First-principles data

According to r²SCAN and HSE06, cobalt(II) iodate in P21 (remark: signs depend on the cell's orientation) has a piezo coefficient d34 of -27.0 pC/N and a piezo coefficient d36 of 3.8 pC/N. According to r²SCAN+U and HSE06, Gd5Mo2O12 in P1 (remark: signs depend on the cell's orientation) has a piezo coefficient d21 of -0.4 pC/N, a piezo coefficient d22 of 0.0 pC/N, a piezo coefficient d23 of 0.1 pC/N, a piezo coefficient d24 of -0.5 pC/N, a piezo coefficient d25 of 0.4 pC/N and a piezo coefficient d26 of -0.6 pC/N. According to r²SCAN+U and HSE06, Mn2VO3(PO4) in Cm (remark: signs depend on the cell's orientation) has a piezo coefficient d11 of 58.5 pC/N, a piezo coefficient d12 of -8.5 pC/N, a piezo coefficient d13 of -24.4 pC/N, a piezo coefficient d15 of -16.5 pC/N, a piezo coefficient d24 of -1.9 pC/N and a piezo coefficient d26 of -0.5 pC/N. At the r²SCAN level, CaAlSiH in P3m1 (remark: signs depend on the cell's orientation) shows a piezo coefficient d15 of -6.6 pC/N, a piezo coefficient d22 of 4.4 pC/N, a piezo coefficient d31 of 1.9 pC/N and a piezo coefficient d33 of -16.3 pC/N. At the r²SCAN and HSE06 level, cubic Cu3B7O13Br (remark: signs depend on the cell's orientation) shows a piezo coefficient d14 of 5.4 pC/N. According to r²SCAN+U and HSE06, NiW3(PO4)6 in P1 (remark: signs depend on the cell's orientation) has a piezo coefficient d21 of 1.2 pC/N, a piezo coefficient d22 of -0.5 pC/N, a piezo coefficient d23 of -1.6 pC/N, a piezo coefficient d24 of 4.0 pC/N, a piezo coefficient d25 of -0.6 pC/N and a piezo coefficient d26 of -1.5 pC/N. At the r²SCAN level, Nb2Ir2GaSb in I-42d (remark: signs depend on the cell's orientation) shows a piezo coefficient d14 of 5.9 pC/N and a piezo coefficient d36 of 6.1 pC/N. At the r²SCAN level, stibiocolumbite (NbSbO4) (remark: signs depend on the cell's orientation) shows a piezo coefficient d15 of 9.2 pC/N, a piezo coefficient d24 of -46.9 pC/N, a piezo coefficient d31 of -1.1 pC/N, a piezo coefficient d32 of -89.7 pC/N and a piezo coefficient d33 of 38.9 pC/N. At the r²SCAN and HSE06 level, Sr4BiO7 in P21 (remark: signs depend on the cell's orientation) shows a piezo coefficient d14 of -3.7 pC/N, a piezo coefficient d16 of 5.2 pC/N, a piezo coefficient d21 of -1.3 pC/N, a piezo coefficient d22 of -1.9 pC/N, a piezo coefficient d23 of 0.8 pC/N and a piezo coefficient d25 of -0.1 pC/N. According to r²SCAN+rVV10 and r²SCAN, Sr2MgBiSb in Cmc21 (remark: signs depend on the cell's orientation) has a piezo coefficient d15 of -0.3 pC/N, a piezo coefficient d24 of -14.4 pC/N, a piezo coefficient d31 of -0.4 pC/N, a piezo coefficient d32 of -15.0 pC/N and a piezo coefficient d33 of 20.9 pC/N. At the r²SCAN+U and HSE06 level, NiNbO4 in I41md (remark: signs depend on the cell's orientation) shows a piezo coefficient d15 of 7.2 pC/N, a piezo coefficient d31 of 1.8 pC/N and a piezo coefficient d33 of 1.8 pC/N. At the r²SCAN level, HfFeIrAl in F-43m (remark: signs depend on the cell's orientation) shows a piezo coefficient d14 of -2.9 pC/N. At the r²SCAN+rVV10 and r²SCAN level, Ag2MgGeTe4 in I-42m (remark: signs depend on the cell's orientation) shows a piezo coefficient d14 of -3.7 pC/N and a piezo coefficient d36 of -4.3 pC/N. According to r²SCAN, Sr2InAlO5 in Cmc21 (remark: signs depend on the cell's orientation) has a piezo coefficient d15 of 1.0 pC/N, a piezo coefficient d24 of 5.8 pC/N, a piezo coefficient d31 of -1.3 pC/N, a piezo coefficient d32 of -3.1 pC/N and a piezo coefficient d33 of 11.0 pC/N. At the r²SCAN+rVV10 and r²SCAN level, indium(III) selenide in Cc (remark: signs depend on the cell's orientation) shows a piezo coefficient d11 of -5.9 pC/N, a piezo coefficient d12 of 5.7 pC/N, a piezo coefficient d13 of 0.4 pC/N, a piezo coefficient d15 of -6.1 pC/N, a piezo coefficient d24 of 4.4 pC/N and a piezo coefficient d26 of 11.9 pC/N. At the r²SCAN level, strontium dodecahydro-closo-dodecaborate in P31c (remark: signs depend on the cell's orientation) shows a piezo coefficient d11 of 6.8 pC/N, a piezo coefficient d15 of 5.0 pC/N, a piezo coefficient d31 of 1.2 pC/N and a piezo coefficient d33 of -1.9 pC/N.